Simulation summary

The complex formed by a Si dopant on an As site and a Sn dopant on a Ga site (Si_As–Sn_Ga) in zinc-blende gallium monoarsenide (F-43m, cubic) (charge state 0, C_3v symmetry) was studied in PBEsol at r2SCAN's lattice, where its mean Si–Ga distance over 3 neighbors of the defect Si atom in a 64-site cell with one k-point equals 2.373 Å.